{"formula": "orthorhombic SnAg2Te3", "sg": "Imm2, No. 44", "xc": "PBEsol", "ΘD (elastic) [K]": 153.1}